Relaxed structures from a DFT study of Al substituting for Si at the coincidence interface of tetragonal MoSi2(110) with Ru(0001)

They can include metastable forms and reference structures, such as a clean host or a free molecule. Learned potentials proposed many of the starting structures, and made any amorphous part.

A periodic cell (AlMo42Ru76Si83), relaxed in r2SCAN with the first 40 atoms held:
202
Lattice="11.2827 3.9183 0 2.2264 11.755 0 -0.1415 0.4858 22.0889" pbc="T T T"
Ru 4.517 6.763 18.339
Ru 7.718 11.385 18.328
Ru 2.118 11.882 18.348
Ru 8.414 4.146 18.404
Ru 5.794 4.339 18.433
Ru 3.049 4.601 18.406
Ru 10.044 6.391 18.44
Ru 10.327 11.201 18.42
Ru 9.198 13.716 18.431
Ru 4.152 2.087 18.53
Ru 1.459 2.294 18.458
Ru 1.868 7.049 18.457
Ru 11.603 8.72 18.48
Ru 8.821 8.961 18.473
Ru 7.291 6.722 18.571
Ru 6.128 9.218 18.63
Ru 3.401 9.275 18.559
Ru 4.854 11.588 18.589
Ru 11.992 13.379 18.613
Si 0.218 2.161 20.59
Si 4.746 4.825 20.564
Si 9.343 4.796 20.554
Si 2.537 6.048 20.6
Si 4.74 10 20.601
Si 9.266 10.03 20.606
Si 9.257 12.56 20.561
Mo 2.497 3.477 20.746
Mo 4.809 7.426 20.72
Si 2.464 8.647 20.668
Si 7.117 8.63 20.689
Mo 2.495 11.251 20.725
Mo 6.958 11.342 20.727
Mo 11.532 11.267 20.733
Si 4.717 12.712 20.682
Si 4.84 2.19 20.785
Mo 7.038 3.479 20.784
Si 7.064 5.976 20.786
Mo 9.29 7.379 20.767
Si 11.446 14.008 20.783
Si 11.501 8.676 20.881
Si 3.795 6.258 0.839
Si 6.02 10.169 0.844
Si 8.262 11.471 0.843
Si 1.524 2.329 0.872
Si 6.066 2.342 0.9
Si 3.782 3.635 0.862
Si 8.309 3.631 0.869
Mo 1.535 4.947 0.881
Mo 6.035 4.947 0.885
Mo 10.565 4.934 0.886
Si 8.309 6.247 0.885
Si 1.508 7.546 0.864
Si 10.524 7.54 0.919
Si 6.035 7.556 0.867
Mo 3.777 8.852 0.863
Mo 8.279 8.872 0.869
Si 10.546 10.169 0.861
Si 3.752 11.46 0.851
Mo 6.005 12.783 0.872
Mo 10.534 12.758 0.877
Si 12.808 14.081 0.877
Si 0.392 1.664 3.133
Mo 2.658 2.982 3.136
Mo 7.177 2.982 3.137
Si 4.92 4.296 3.142
Si 9.446 4.291 3.136
Si 2.647 5.59 3.146
Si 7.154 5.587 3.132
Mo 4.907 6.896 3.133
Mo 9.42 6.901 3.142
Si 2.657 8.211 3.121
Si 7.168 8.217 3.125
Si 11.695 8.213 3.141
Si 4.888 9.506 3.127
Si 9.403 9.51 3.13
Mo 2.636 10.818 3.132
Mo 7.151 10.822 3.129
Mo 11.67 10.816 3.136
Si 4.899 12.13 3.134
Si 9.414 12.128 3.131
Si 7.13 13.426 3.136
Si 11.652 13.42 3.13
Si 1.54 2.335 5.407
Si 6.058 2.342 5.403
Si 3.769 3.635 5.409
Si 8.298 3.63 5.397
Mo 1.519 4.936 5.39
Mo 6.041 4.941 5.391
Mo 10.559 4.939 5.393
Si 8.307 6.247 5.401
Si 3.777 6.268 5.409
Si 1.501 7.544 5.4
Si 6.019 7.546 5.389
Si 10.541 7.54 5.407
Mo 3.79 8.87 5.359
Mo 8.291 8.856 5.383
Si 6.035 10.176 5.4
Si 10.552 10.168 5.397
Si 3.759 11.468 5.395
Si 8.263 11.466 5.395
Mo 6.018 12.784 5.392
Mo 10.526 12.779 5.384
Si 12.818 14.077 5.409
Si 7.187 8.22 7.612
Si 9.396 9.507 7.646
Mo 7.138 10.823 7.643
Mo 11.64 10.791 7.647
Si 11.635 13.412 7.626
Si 0.41 1.671 7.688
Mo 2.651 2.993 7.666
Mo 7.177 2.998 7.651
Si 4.92 4.292 7.668
Si 9.447 4.288 7.687
Si 2.625 5.582 7.695
Si 7.166 5.591 7.671
Mo 4.931 6.875 7.654
Mo 9.433 6.881 7.661
Al 2.623 8.197 7.685
Si 11.672 8.2 7.667
Si 4.883 9.497 7.661
Mo 2.654 10.856 7.658
Si 4.904 12.136 7.68
Si 9.396 12.125 7.663
Si 7.128 13.434 7.653
Si 6.085 7.566 9.744
Si 10.499 10.268 9.843
Mo 10.526 12.77 9.842
Si 8.349 13.999 9.838
Si 12.755 14.029 9.808
Mo 1.473 4.893 9.909
Mo 10.611 4.902 9.899
Mo 6.042 4.97 9.892
Si 10.453 7.61 9.927
Mo 3.825 8.864 9.932
Mo 8.282 8.865 9.86
Si 3.804 11.383 9.934
Mo 6.022 12.839 9.897
Si 1.543 2.326 10.018
Si 3.823 3.682 9.956
Si 8.307 6.209 10.017
Si 3.751 6.291 9.992
Si 6.074 10.176 10.032
Si 8.32 3.677 10.057
Si 1.539 7.496 10.059
Si 8.229 11.452 10.055
Ru 5.569 2.861 12.012
Ru 11.431 7.026 11.995
Ru 3.639 12.491 12.035
Ru 2.872 3.048 12.061
Ru 4.402 5.281 12.15
Ru 5.947 7.528 12.14
Ru 10.268 9.522 12.057
Ru 2.114 10.241 12.087
Ru 7.229 5.043 12.204
Ru 8.733 7.285 12.152
Ru 3.222 7.72 12.224
Ru 7.517 9.854 12.179
Ru 4.819 10.03 12.177
Ru 11.764 11.902 12.185
Ru 9.139 12.1 12.215
Ru 10.584 14.287 12.193
Ru 9.839 4.858 12.291
Ru 1.752 5.561 12.287
Ru 6.38 12.194 12.271
Ru 4.202 2.1 14.243
Ru 7.297 6.665 14.246
Ru 4.567 6.842 14.247
Ru 11.57 8.691 14.238
Ru 10.386 11.123 14.236
Ru 2.183 11.799 14.243
Ru 9.14 13.702 14.249
Ru 1.483 2.313 14.251
Ru 8.453 4.145 14.344
Ru 5.774 4.369 14.272
Ru 3.004 4.553 14.265
Ru 10.05 6.47 14.259
Ru 1.82 7.088 14.347
Ru 8.832 8.906 14.27
Ru 6.091 9.117 14.25
Ru 3.374 9.336 14.275
Ru 7.655 11.374 14.331
Ru 4.896 11.602 14.276
Ru 11.956 13.459 14.251
Ru 2.897 2.992 16.346
Ru 9.901 4.87 16.29
Ru 4.451 5.236 16.279
Ru 11.778 11.877 16.347
Ru 9.103 12.1 16.278
Ru 5.6 2.785 16.368
Ru 7.168 5.123 16.385
Ru 1.708 5.479 16.375
Ru 11.467 7.126 16.375
Ru 8.723 7.337 16.355
Ru 5.985 7.551 16.387
Ru 3.271 7.772 16.355
Ru 10.257 9.579 16.377
Ru 7.506 9.774 16.364
Ru 4.791 10.012 16.372
Ru 2.07 10.225 16.38
Ru 6.316 12.281 16.379
Ru 3.603 12.481 16.351
Ru 10.641 14.297 16.373

A periodic cell (AlMo42Ru76Si83), relaxed in r2SCAN with the first 40 atoms held:
202
Lattice="11.2827 3.9183 0 2.2264 11.755 0 -0.1415 0.4858 22.0889" pbc="T T T"
Ru 4.517 6.763 18.339
Ru 7.718 11.385 18.328
Ru 2.118 11.882 18.348
Ru 8.414 4.146 18.404
Ru 5.794 4.339 18.433
Ru 3.049 4.601 18.406
Ru 10.044 6.391 18.44
Ru 10.327 11.201 18.42
Ru 9.198 13.716 18.431
Ru 4.152 2.087 18.53
Ru 1.459 2.294 18.458
Ru 1.868 7.049 18.457
Ru 11.603 8.72 18.48
Ru 8.821 8.961 18.473
Ru 7.291 6.722 18.571
Ru 6.128 9.218 18.63
Ru 3.401 9.275 18.559
Ru 4.854 11.588 18.589
Ru 11.992 13.379 18.613
Si 0.218 2.161 20.59
Si 4.746 4.825 20.564
Si 9.343 4.796 20.554
Si 2.537 6.048 20.6
Si 4.74 10 20.601
Si 9.266 10.03 20.606
Si 9.257 12.56 20.561
Mo 2.497 3.477 20.746
Mo 4.809 7.426 20.72
Si 2.464 8.647 20.668
Si 7.117 8.63 20.689
Mo 2.495 11.251 20.725
Mo 6.958 11.342 20.727
Mo 11.532 11.267 20.733
Si 4.717 12.712 20.682
Si 4.84 2.19 20.785
Mo 7.038 3.479 20.784
Si 7.064 5.976 20.786
Mo 9.29 7.379 20.767
Si 11.446 14.008 20.783
Si 11.501 8.676 20.881
Si 3.794 6.259 0.839
Si 6.02 10.169 0.844
Si 3.752 11.461 0.849
Si 8.261 11.471 0.844
Si 1.523 2.329 0.872
Si 6.065 2.342 0.901
Si 3.781 3.635 0.862
Si 8.307 3.632 0.87
Mo 1.535 4.947 0.881
Mo 6.034 4.947 0.885
Mo 10.565 4.934 0.886
Si 8.309 6.248 0.885
Si 1.508 7.546 0.865
Si 10.523 7.54 0.919
Si 6.034 7.556 0.867
Mo 3.776 8.853 0.864
Mo 8.279 8.873 0.869
Si 10.545 10.169 0.86
Mo 6.004 12.784 0.874
Mo 10.533 12.758 0.876
Si 12.808 14.081 0.876
Si 0.39 1.665 3.132
Mo 2.655 2.983 3.138
Mo 7.177 2.978 3.137
Si 4.918 4.295 3.138
Si 9.443 4.293 3.135
Si 2.644 5.591 3.146
Si 7.153 5.589 3.134
Mo 4.902 6.903 3.132
Mo 9.42 6.903 3.14
Si 2.657 8.21 3.124
Si 7.168 8.217 3.125
Si 11.693 8.215 3.141
Si 4.886 9.506 3.124
Si 9.403 9.512 3.13
Mo 2.637 10.815 3.133
Mo 7.15 10.82 3.131
Mo 11.669 10.818 3.134
Si 4.898 12.129 3.134
Si 9.413 12.13 3.134
Si 7.13 13.426 3.14
Si 11.65 13.419 3.126
Si 1.534 2.333 5.408
Si 6.053 2.356 5.42
Si 3.761 3.625 5.413
Si 8.298 3.634 5.397
Mo 1.513 4.942 5.392
Mo 10.56 4.938 5.393
Mo 6.057 4.954 5.36
Si 3.791 6.239 5.409
Si 8.304 6.249 5.402
Si 1.507 7.544 5.391
Si 6.016 7.548 5.389
Si 10.537 7.542 5.406
Mo 3.768 8.859 5.388
Mo 8.289 8.861 5.384
Si 6.034 10.176 5.398
Si 10.553 10.174 5.398
Si 3.753 11.464 5.397
Si 8.263 11.472 5.395
Mo 6.011 12.775 5.39
Mo 10.532 12.777 5.386
Si 12.806 14.088 5.394
Si 7.184 8.219 7.611
Si 9.396 9.513 7.645
Mo 7.142 10.829 7.644
Mo 11.672 10.812 7.646
Si 11.642 13.42 7.631
Si 0.398 1.668 7.685
Mo 2.613 2.971 7.675
Mo 7.215 2.981 7.652
Al 4.9 4.284 7.666
Si 9.446 4.29 7.687
Si 2.624 5.577 7.698
Si 7.14 5.578 7.671
Mo 4.891 6.94 7.652
Mo 9.42 6.885 7.659
Si 2.64 8.208 7.671
Si 11.665 8.203 7.667
Si 4.903 9.511 7.661
Mo 2.649 10.809 7.658
Si 4.896 12.133 7.683
Si 9.399 12.127 7.662
Si 7.119 13.428 7.654
Si 6.074 7.576 9.743
Si 10.499 10.27 9.836
Mo 10.524 12.765 9.843
Si 8.335 14.025 9.818
Si 12.728 14.052 9.834
Mo 1.459 4.906 9.909
Mo 10.61 4.902 9.897
Mo 6.055 4.989 9.933
Si 10.448 7.615 9.928
Mo 3.785 8.851 9.886
Mo 8.28 8.871 9.857
Si 3.794 11.371 9.938
Mo 6.014 12.826 9.903
Si 1.541 2.327 10.022
Si 3.821 3.681 9.958
Si 8.309 6.215 10.01
Si 3.755 6.271 9.994
Si 6.066 10.169 10.032
Si 8.316 3.682 10.052
Si 1.536 7.502 10.058
Si 8.225 11.46 10.058
Ru 5.576 2.858 12.015
Ru 11.434 7.028 11.992
Ru 3.643 12.492 12.035
Ru 2.876 3.049 12.06
Ru 8.737 7.285 12.149
Ru 5.954 7.521 12.14
Ru 10.269 9.524 12.053
Ru 2.12 10.241 12.096
Ru 7.235 5.045 12.216
Ru 4.402 5.28 12.16
Ru 3.227 7.724 12.213
Ru 7.519 9.854 12.179
Ru 4.818 10.031 12.164
Ru 11.767 11.903 12.189
Ru 9.144 12.099 12.217
Ru 10.59 14.287 12.19
Ru 9.841 4.859 12.292
Ru 1.757 5.562 12.286
Ru 6.386 12.198 12.272
Ru 4.204 2.101 14.243
Ru 7.3 6.668 14.248
Ru 4.567 6.845 14.246
Ru 11.572 8.692 14.238
Ru 6.092 9.118 14.246
Ru 10.389 11.122 14.237
Ru 2.185 11.801 14.245
Ru 9.144 13.702 14.247
Ru 1.484 2.314 14.25
Ru 8.459 4.144 14.347
Ru 5.777 4.367 14.276
Ru 3.005 4.552 14.267
Ru 10.053 6.47 14.259
Ru 1.825 7.089 14.344
Ru 8.835 8.907 14.268
Ru 3.378 9.333 14.273
Ru 7.657 11.373 14.332
Ru 4.898 11.6 14.272
Ru 11.958 13.459 14.254
Ru 2.898 2.992 16.347
Ru 9.903 4.872 16.292
Ru 4.452 5.236 16.278
Ru 11.781 11.876 16.347
Ru 9.105 12.1 16.278
Ru 5.601 2.783 16.369
Ru 7.169 5.123 16.385
Ru 1.709 5.48 16.375
Ru 11.468 7.126 16.375
Ru 8.725 7.339 16.355
Ru 5.985 7.552 16.386
Ru 3.273 7.773 16.355
Ru 10.258 9.579 16.378
Ru 7.507 9.773 16.363
Ru 4.793 10.012 16.37
Ru 2.073 10.224 16.379
Ru 6.317 12.28 16.378
Ru 3.605 12.481 16.35
Ru 10.643 14.296 16.374

A periodic cell (AlMo42Ru76Si83), relaxed in r2SCAN with the first 40 atoms held:
202
Lattice="11.2827 3.9183 0 2.2264 11.755 0 -0.1415 0.4858 22.0889" pbc="T T T"
Ru 4.517 6.763 18.339
Ru 7.718 11.385 18.328
Ru 2.118 11.882 18.348
Ru 8.414 4.146 18.404
Ru 5.794 4.339 18.433
Ru 3.049 4.601 18.406
Ru 10.044 6.391 18.44
Ru 10.327 11.201 18.42
Ru 9.198 13.716 18.431
Ru 4.152 2.087 18.53
Ru 1.459 2.294 18.458
Ru 1.868 7.049 18.457
Ru 11.603 8.72 18.48
Ru 8.821 8.961 18.473
Ru 7.291 6.722 18.571
Ru 6.128 9.218 18.63
Ru 3.401 9.275 18.559
Ru 4.854 11.588 18.589
Ru 11.992 13.379 18.613
Si 0.218 2.161 20.59
Si 4.746 4.825 20.564
Si 9.343 4.796 20.554
Si 2.537 6.048 20.6
Si 4.74 10 20.601
Si 9.266 10.03 20.606
Si 9.257 12.56 20.561
Mo 2.497 3.477 20.746
Mo 4.809 7.426 20.72
Si 2.464 8.647 20.668
Si 7.117 8.63 20.689
Mo 2.495 11.251 20.725
Mo 6.958 11.342 20.727
Mo 11.532 11.267 20.733
Si 4.717 12.712 20.682
Si 4.84 2.19 20.785
Mo 7.038 3.479 20.784
Si 7.064 5.976 20.786
Mo 9.29 7.379 20.767
Si 11.446 14.008 20.783
Si 11.501 8.676 20.881
Si 3.794 6.257 0.837
Si 6.019 10.167 0.842
Si 3.751 11.459 0.849
Si 8.26 11.469 0.843
Si 1.522 2.328 0.871
Si 6.065 2.34 0.9
Si 3.781 3.633 0.861
Si 8.307 3.63 0.868
Mo 1.534 4.945 0.881
Mo 6.034 4.946 0.887
Mo 10.564 4.932 0.888
Si 8.308 6.246 0.885
Si 1.507 7.545 0.863
Si 10.521 7.538 0.918
Si 6.034 7.555 0.865
Mo 3.776 8.851 0.866
Mo 8.278 8.871 0.871
Si 10.544 10.168 0.86
Mo 6.004 12.782 0.873
Mo 10.532 12.757 0.878
Si 12.807 14.08 0.875
Si 0.388 1.662 3.133
Mo 2.654 2.98 3.136
Mo 7.175 2.978 3.14
Si 4.919 4.292 3.14
Si 9.442 4.289 3.136
Si 2.642 5.587 3.14
Si 7.151 5.585 3.132
Mo 4.903 6.897 3.134
Mo 9.417 6.899 3.143
Si 2.655 8.208 3.121
Si 7.166 8.214 3.125
Si 11.692 8.211 3.14
Si 4.885 9.503 3.122
Si 9.401 9.507 3.131
Mo 2.636 10.812 3.133
Mo 7.148 10.818 3.131
Mo 11.668 10.813 3.134
Si 4.896 12.127 3.132
Si 9.412 12.125 3.131
Si 7.127 13.422 3.136
Si 11.649 13.416 3.126
Si 1.535 2.331 5.405
Si 6.056 2.335 5.403
Si 3.765 3.625 5.406
Si 8.293 3.628 5.403
Mo 1.518 4.938 5.39
Mo 6.036 4.939 5.393
Mo 10.557 4.932 5.394
Si 3.778 6.247 5.388
Si 8.301 6.242 5.404
Si 1.503 7.542 5.389
Si 6.012 7.541 5.394
Si 10.538 7.538 5.408
Mo 3.767 8.854 5.387
Mo 8.285 8.854 5.384
Si 6.033 10.171 5.398
Si 10.553 10.167 5.398
Si 3.752 11.462 5.395
Si 8.262 11.462 5.394
Mo 6.012 12.776 5.39
Mo 10.53 12.773 5.385
Si 12.803 14.086 5.394
Mo 7.17 2.987 7.647
Mo 4.877 6.893 7.644
Mo 9.439 6.888 7.635
Si 7.19 8.205 7.623
Si 9.397 9.507 7.646
Mo 2.645 10.803 7.648
Mo 7.139 10.82 7.637
Mo 11.671 10.81 7.642
Si 11.639 13.415 7.627
Si 0.405 1.664 7.684
Mo 2.646 2.982 7.655
Si 4.912 4.287 7.659
Si 9.439 4.294 7.709
Si 2.624 5.575 7.692
Si 7.153 5.582 7.689
Si 2.64 8.2 7.666
Si 11.668 8.196 7.666
Si 4.899 9.507 7.657
Si 4.898 12.129 7.679
Si 9.396 12.123 7.66
Si 7.123 13.427 7.652
Si 6.052 7.568 9.732
Si 10.496 10.264 9.83
Mo 10.523 12.765 9.836
Si 8.335 13.995 9.835
Si 12.728 14.039 9.826
Si 3.802 3.674 9.939
Mo 1.459 4.892 9.897
Mo 5.987 4.947 9.885
Mo 10.653 4.864 9.903
Si 10.427 7.599 9.937
Mo 3.783 8.843 9.875
Mo 8.274 8.899 9.862
Si 3.792 11.367 9.94
Mo 6.01 12.828 9.895
Si 1.542 2.322 10.012
Al 8.282 6.204 10.027
Si 3.733 6.271 10.021
Si 6.06 10.164 10.027
Si 8.299 3.668 10.068
Si 1.53 7.494 10.051
Si 8.223 11.452 10.062
Ru 5.578 2.862 12.021
Ru 11.435 7.028 11.993
Ru 3.66 12.497 12.049
Ru 2.878 3.051 12.051
Ru 5.979 7.515 12.133
Ru 10.274 9.536 12.056
Ru 2.125 10.247 12.084
Ru 7.227 5.031 12.209
Ru 4.419 5.282 12.173
Ru 8.752 7.341 12.205
Ru 3.233 7.728 12.211
Ru 7.522 9.859 12.189
Ru 4.822 10.036 12.157
Ru 11.775 11.909 12.185
Ru 9.146 12.102 12.218
Ru 10.59 14.284 12.199
Ru 9.824 4.883 12.272
Ru 1.764 5.564 12.279
Ru 6.388 12.207 12.274
Ru 4.204 2.105 14.245
Ru 7.304 6.664 14.248
Ru 4.573 6.853 14.245
Ru 11.58 8.697 14.238
Ru 6.09 9.119 14.245
Ru 10.394 11.129 14.238
Ru 2.183 11.806 14.241
Ru 1.486 2.315 14.251
Ru 8.462 4.146 14.341
Ru 5.777 4.369 14.281
Ru 3.006 4.554 14.264
Ru 10.06 6.467 14.264
Ru 1.828 7.092 14.341
Ru 8.838 8.918 14.277
Ru 3.381 9.336 14.27
Ru 7.659 11.378 14.334
Ru 4.901 11.601 14.272
Ru 11.964 13.463 14.252
Ru 9.145 13.701 14.253
Ru 2.899 2.994 16.346
Ru 9.903 4.87 16.292
Ru 4.453 5.239 16.278
Ru 11.784 11.878 16.346
Ru 9.106 12.101 16.281
Ru 3.605 12.482 16.349
Ru 5.602 2.784 16.37
Ru 7.172 5.122 16.385
Ru 1.711 5.482 16.374
Ru 11.471 7.128 16.375
Ru 8.727 7.339 16.356
Ru 5.988 7.551 16.384
Ru 3.274 7.774 16.355
Ru 10.263 9.583 16.378
Ru 7.505 9.776 16.363
Ru 4.793 10.011 16.371
Ru 2.076 10.226 16.377
Ru 6.317 12.282 16.378
Ru 10.645 14.298 16.373

A periodic cell (AlMo42Ru76Si83), relaxed in r2SCAN with the first 40 atoms held:
202
Lattice="11.2827 3.9183 0 2.2264 11.755 0 -0.1415 0.4858 22.0889" pbc="T T T"
Ru 4.517 6.763 18.339
Ru 7.718 11.385 18.328
Ru 2.118 11.882 18.348
Ru 8.414 4.146 18.404
Ru 5.794 4.339 18.433
Ru 3.049 4.601 18.406
Ru 10.044 6.391 18.44
Ru 10.327 11.201 18.42
Ru 9.198 13.716 18.431
Ru 4.152 2.087 18.53
Ru 1.459 2.294 18.458
Ru 1.868 7.049 18.457
Ru 11.603 8.72 18.48
Ru 8.821 8.961 18.473
Ru 7.291 6.722 18.571
Ru 6.128 9.218 18.63
Ru 3.401 9.275 18.559
Ru 4.854 11.588 18.589
Ru 11.992 13.379 18.613
Si 0.218 2.161 20.59
Si 4.746 4.825 20.564
Si 9.343 4.796 20.554
Si 2.537 6.048 20.6
Si 4.74 10 20.601
Si 9.266 10.03 20.606
Si 9.257 12.56 20.561
Mo 2.497 3.477 20.746
Mo 4.809 7.426 20.72
Si 2.464 8.647 20.668
Si 7.117 8.63 20.689
Mo 2.495 11.251 20.725
Mo 6.958 11.342 20.727
Mo 11.532 11.267 20.733
Si 4.717 12.712 20.682
Si 4.84 2.19 20.785
Mo 7.038 3.479 20.784
Si 7.064 5.976 20.786
Mo 9.29 7.379 20.767
Si 11.446 14.008 20.783
Si 11.501 8.676 20.881
Si 3.793 6.258 0.837
Si 6.018 10.169 0.843
Si 3.749 11.46 0.849
Si 8.259 11.47 0.844
Si 1.521 2.329 0.871
Si 6.063 2.341 0.9
Si 3.779 3.634 0.861
Si 8.306 3.631 0.869
Mo 1.533 4.947 0.882
Mo 6.032 4.947 0.887
Mo 10.562 4.934 0.888
Si 8.307 6.248 0.884
Si 1.505 7.546 0.864
Si 10.52 7.539 0.918
Si 6.033 7.556 0.865
Mo 3.774 8.852 0.866
Mo 8.276 8.872 0.871
Si 10.543 10.169 0.86
Mo 6.002 12.783 0.874
Mo 10.531 12.758 0.878
Si 12.806 14.081 0.876
Si 0.386 1.664 3.131
Mo 2.651 2.983 3.136
Mo 7.172 2.98 3.14
Si 4.915 4.294 3.139
Si 9.439 4.292 3.134
Si 2.639 5.589 3.14
Si 7.148 5.587 3.131
Mo 4.9 6.899 3.134
Mo 9.415 6.901 3.143
Si 2.652 8.211 3.121
Si 7.164 8.217 3.126
Si 11.689 8.214 3.14
Si 4.882 9.505 3.122
Si 9.398 9.511 3.131
Mo 2.632 10.815 3.134
Mo 7.145 10.82 3.132
Mo 11.665 10.816 3.136
Si 4.894 12.129 3.135
Si 9.409 12.127 3.133
Si 7.125 13.425 3.137
Si 11.645 13.418 3.127
Si 1.532 2.335 5.405
Si 6.05 2.339 5.409
Si 3.762 3.628 5.408
Si 8.287 3.631 5.399
Mo 1.514 4.941 5.391
Mo 6.031 4.943 5.39
Mo 10.552 4.938 5.393
Si 8.299 6.248 5.399
Si 3.774 6.25 5.387
Si 1.499 7.545 5.391
Si 6.007 7.545 5.39
Si 10.532 7.543 5.406
Mo 3.762 8.857 5.387
Mo 8.282 8.856 5.386
Si 6.027 10.175 5.397
Si 10.547 10.171 5.404
Si 3.748 11.466 5.396
Si 8.259 11.467 5.399
Mo 6.008 12.782 5.392
Mo 10.526 12.778 5.389
Si 12.799 14.088 5.393
Mo 7.167 3.005 7.65
Mo 4.879 6.89 7.645
Si 7.174 8.216 7.612
Mo 7.122 10.817 7.621
Mo 11.671 10.808 7.642
Si 11.636 13.418 7.63
Si 0.397 1.673 7.683
Mo 2.64 2.993 7.654
Si 4.909 4.292 7.663
Si 9.439 4.289 7.685
Si 2.624 5.582 7.69
Si 7.155 5.587 7.668
Mo 9.422 6.885 7.653
Si 2.637 8.207 7.669
Si 11.664 8.203 7.662
Si 4.893 9.51 7.657
Si 9.381 9.52 7.667
Mo 2.637 10.814 7.651
Si 4.888 12.136 7.678
Si 9.395 12.129 7.678
Si 7.122 13.422 7.673
Si 6.054 7.553 9.731
Si 10.509 10.269 9.842
Mo 10.551 12.782 9.839
Si 8.344 14.002 9.849
Si 12.731 14.061 9.831
Si 3.81 3.683 9.947
Mo 1.464 4.905 9.898
Mo 10.601 4.908 9.892
Mo 6.027 4.968 9.885
Si 10.448 7.61 9.924
Mo 8.256 8.8 9.866
Mo 3.787 8.854 9.876
Si 3.785 11.378 9.934
Mo 5.955 12.863 9.902
Si 1.53 2.332 10.012
Si 8.289 6.211 10.016
Si 3.738 6.279 10.019
Si 6.067 10.169 10.037
Al 8.222 11.45 10.048
Si 8.307 3.683 10.053
Si 1.535 7.509 10.053
Ru 5.582 2.866 12.033
Ru 11.435 7.035 11.992
Ru 3.637 12.495 12.036
Ru 2.875 3.057 12.06
Ru 5.962 7.53 12.135
Ru 10.267 9.532 12.059
Ru 2.122 10.24 12.093
Ru 7.234 5.046 12.2
Ru 4.414 5.28 12.162
Ru 8.744 7.284 12.16
Ru 3.233 7.726 12.214
Ru 7.518 9.846 12.185
Ru 4.819 10.031 12.163
Ru 11.769 11.904 12.191
Ru 6.391 12.191 12.25
Ru 10.592 14.292 12.195
Ru 9.849 4.86 12.293
Ru 1.761 5.562 12.281
Ru 9.16 12.119 12.254
Ru 4.203 2.098 14.238
Ru 1.487 2.315 14.249
Ru 7.301 6.666 14.245
Ru 4.571 6.847 14.246
Ru 11.575 8.695 14.235
Ru 6.092 9.12 14.248
Ru 10.396 11.122 14.243
Ru 2.188 11.8 14.245
Ru 8.459 4.151 14.345
Ru 5.781 4.372 14.275
Ru 3.007 4.555 14.266
Ru 10.057 6.47 14.263
Ru 1.829 7.09 14.343
Ru 8.838 8.905 14.271
Ru 3.38 9.334 14.273
Ru 7.658 11.376 14.332
Ru 4.903 11.603 14.269
Ru 11.961 13.461 14.254
Ru 9.148 13.709 14.257
Ru 2.9 2.992 16.345
Ru 9.904 4.871 16.292
Ru 4.454 5.238 16.278
Ru 11.784 11.877 16.348
Ru 9.106 12.101 16.281
Ru 3.607 12.482 16.349
Ru 5.6 2.785 16.368
Ru 7.171 5.125 16.386
Ru 1.71 5.481 16.374
Ru 11.471 7.128 16.375
Ru 8.725 7.338 16.355
Ru 5.987 7.552 16.386
Ru 3.275 7.774 16.355
Ru 10.26 9.578 16.379
Ru 7.508 9.773 16.362
Ru 4.794 10.014 16.371
Ru 2.075 10.224 16.379
Ru 6.317 12.282 16.377
Ru 10.646 14.299 16.375
